Task: estimate the r²SCAN result for In3GaP3As [Amm2] (+3% biaxial strain in the (001) plane).
Answer: lowest q = 0 optical phonon frequency ν<sub>opt</sub> (minus sign if imaginary) 54.14 cm⁻¹

Q: What does GGA-PBEsol give for tetragonal Al<sub>3</sub>CNi<sub>8</sub> [No. 89]?
A: The lowest q = 0 optical phonon frequency ν<sub>opt</sub> (minus sign if imaginary) is 35.54 cm⁻¹.